Computed values

crystal  space group  system  theory  remark  result
amorphous In-Zn oxide (In:Zn = 5:1)  -  O atom (bonded to 4 In; 2.13 Å from the defect) at an O vacancy (charge +2; the missing O was bonded to 4 In; nearest metals In at 2.3 Å, In at 2.7 Å, In at 2.7 Å, In at 2.9 Å and In at 3.5 Å)  LAK on r2SCAN geometries  such values missed their lab check; a learned potential made the glass; includes a lasting rearrangement of the glass  quadrupole coupling C_Q of ¹⁷O 2.21 MHz
bixbyite In₂O₃  -  bromine at the oxygen position (Br_O), net spin 1 μB at charge +2 and 0 μB at charge +1  r2SCAN + one-dimensional multiphonon theory with HSE06 coupling  one charge would lose its carrier to a band; other routes probably dominate; such values missed their lab check badly, and real capture can be far faster  direct multiphonon capture cross-section at 300 K (electron capture at charge +2) 1.3e-16 cm²
Ir at the Σ13 (510)[001] symmetric tilt grain boundary in bcc Mo  -  one solute atom per 0.76 nm²  r2SCAN meta-GGA  not checked against measurements  free-surface segregation energy from a substitutional site in bulk Mo (negative if bound) (solute at its most stable site on either fracture surface) -1.51 eV
reaction Cu(hfac)(cod)(g) + SiH4(g) → Cu(s) + SiH3OC(CF3)(CHC(CF3)(O))(g) + cod(g) + 1/2 H2(g)  -  cod: 1,5-cyclooctadiene, hfac: hexafluoroacetylacetonate  rev-vdW-DF2  this method missed its lab check, putting depositions too far uphill  electronic reaction energy -0.24 eV; reaction free energy with each gas at 1 bar (200 °C) -0.73 eV; reaction free energy with each gas at 1 bar (300 °C) -0.84 eV; reaction free energy with each gas at 1 bar (400 °C) -0.94 eV
wurtzite GaN  P6₃mc  vacancy–scandium complex (V_Ga–Sc_Ga), in its lowest form at each charge  HSE06 hybrid DFT  not checked against measurements  transition level above the valence band top at a hydrostatic volume change of -1.5% (-1/-2) 1.851 eV; transition level above the valence band top at a hydrostatic volume change of +1.5% (-1/-2) 1.831 eV; transition level above the valence band top at -2% biaxial strain in the (001) plane (-1/-2) 1.834 eV; transition level above the valence band top at +2% biaxial strain in the (001) plane (-1/-2) 1.713 eV; transition level above the valence band top at -1% strain under uniaxial stress along [100] in the most favourable orientation (-1/-2) 1.794 eV; transition level above the valence band top at +1% strain under uniaxial stress along [100] in the most favourable orientation (-1/-2) 1.795 eV
interfacial Zr in the Ir(111)/Ta-TaN(0001) coincidence interface (Ta-terminated TaN, WC structure type)  -  one solute atom per 1.02 nm², matched at 16:13 surface cells, rotated by 13.9°, TaN strained by 2.7% and 2.7%  GGA-PBEsol  not checked against measurements; an idealized interface, with no sites tried inside the TaN  segregation energy from a substitutional site in bulk Ir (negative if bound) (most stable site) -0.02 eV
diamond-cubic Ge  -  gallium-vacancy complex (V_Ge–Ga_Ge), in its lowest form at each charge  HSE06 hybrid DFT  -  relaxation volume (charge -2, Fermi level at the valence band top) -12.7 Å³; relaxation volume (charge -2, Fermi level at the conduction band bottom) -28.9 Å³; slope of the formation energy with tensile biaxial strain in the (001) plane (charge -2, Fermi level at the valence band top, minimum over orientations) 51 meV/%; slope of the formation energy with tensile biaxial strain in the (001) plane (charge -2, Fermi level at the valence band top, maximum over orientations) 123 meV/%; slope of the formation energy with tensile strain under uniaxial stress along [110] (charge -2, Fermi level at the valence band top, minimum over orientations) -11 meV/%; slope of the formation energy with tensile strain under uniaxial stress along [110] (charge -2, Fermi level at the valence band top, maximum over orientations) 62 meV/%
the reaction CHOH* → HCO* + H* on Al/Ru-terminated RuAl(110)  -  -  rev-vdW-DF2  this method missed its lab check; further bonds break past the saddle  activation barrier from the adsorbed reactant 0.69 eV
hydroxylated α-cristobalite SiO₂(101) with 4.9 single silanols per nm²  -  reaction O-H* + O-SiCl3* → (O)2SiCl2* + HCl (later ligand exchange; following O-H* + SiCl4 → O-SiCl3* + HCl; the grafted Si is bonded to one O of the surface), 1.63 nm² cell  r2SCAN+rVV10  -  length of the new Si-O bond in the product 1.62 Å
CH_ad on the Si-terminated (112) facet of tetragonal WSi₂ in the presence of 14.5 preadsorbed silicon atoms per nm²  -  1.24 nm² cell  rev-vdW-DF2  this method missed its lab check on clean surfaces; the search may have missed a lower arrangement of the layer  formation energy (against CH4(g) and H2(g)) 0.45 eV
zinc-blende GaAs  -  tin–oxygen complex (Sn_Ga–O_As), charge 0, atom: Sn with 3 As at 2.67 Å and 1 O at 2.99 Å, part of the defect  HSE06 ΔSCF on r2SCAN geometries  such values missed their lab check, which had only other elements; one k-point can split like atoms by about 0.3 eV  core-level Sn 3d binding-energy shift (relative to Sn on Ga's site at charge +1) -1.18 eV
reaction Ru(C6H6)(tmm)* → Ru(cyclo[CCHCHCHCHCH])(tmm)* + H* on Ru(0001) precovered with 10.1 O per nm²  -  1.59 nm² cell, tmm: trimethylenemethane  harmonic transition-state theory on optB88-vdW//rev-vdW-DF2  the same calculation in rev-vdW-DF2 missed its lab check on clean surfaces' barriers; may be too fast, as any rise to the separated fragments isn't counted  log10 of the forward rate constant in s⁻¹ (200 °C) 3.9; log10 of the forward rate constant in s⁻¹ (300 °C) 5.5; log10 of the forward rate constant in s⁻¹ (400 °C) 6.7
an intermediate of the gas-phase ligand exchange WBr5 + AlCl3 → WBr4Cl + AlBrCl2  -  doublet, with both the old and the new bonds  ωB97X-D3(BJ)  -  W-Br distance (bond that the reaction breaks) 2.67 Å; W-Br Mayer bond order (bond that the reaction breaks) 0.55; Al-Cl distance (bond that the reaction breaks) 2.22 Å; Al-Cl Mayer bond order (bond that the reaction breaks) 0.76; W-Cl distance (bond that the reaction forms) 2.55 Å; W-Cl Mayer bond order (bond that the reaction forms) 0.51
V_O near the SiO₂/Si(110) interface  -  4.3 Å into the amorphous SiO2 from interface 1, at a site bonded to 2 Si  r2SCAN meta-GGA  one site in one model; one charge is only metastable; the same calculation in HSE06 missed its lab check  transition level above valence band of Si (+2/+1) -0.63 eV; transition level above valence band of Si (+2/0) -1.64 eV; transition level above valence band of Si (+1/0) -2.64 eV
amorphous In-Ga-O with In:Ga = 3:1  -  O atom (neighbours Ga at 1.84 Å (which has 4 O), In at 2.16 Å (6 O), In at 2.18 Å (6 O), In at 2.52 Å (6 O)), defect-free, quenched sample 5  HSE06 ΔSCF on r2SCAN geometries  not checked against measurements; a learned potential made the glass  core-level O 1s binding-energy shift (relative to its element's mean in the defect-free film) 0.53 eV
Cd–Te oxidation by H₂O₂(aq) in CdTe modeled as the Cd(OH)(H₂O)₂-TeH cluster  -  3 further explicit waters, etchant at 1 mol/L, multistep oxidation  LC-ωPBE-D3(BJ)/SMD//B3LYP-D4  this method missed its lab check; a structure keeps a stray imaginary mode; includes the metal's uptake of water; the metal may hold too few waters  Gibbs energy of the reactant complex relative to the separated reactants (25 °C) 3.3 kJ/mol; Gibbs energy of the first transition state relative to the separated reactants (Te-O forms, O-O breaks and H transfer, 25 °C) 113.9 kJ/mol; Gibbs energy of the first intermediate relative to the separated reactants (with the bond whole and no new group other than water on the metal after the oxidant has split, 25 °C) -171.9 kJ/mol; Gibbs energy of the second transition state relative to the separated reactants (H transfer, 25 °C) -168.6 kJ/mol; Gibbs energy of the second intermediate relative to the separated reactants (with the bond whole and no new group other than water on the metal after the oxidant has split, 25 °C) -166.2 kJ/mol; Gibbs energy of the third transition state relative to the separated reactants (Cd-O forms, 25 °C) -157.1 kJ/mol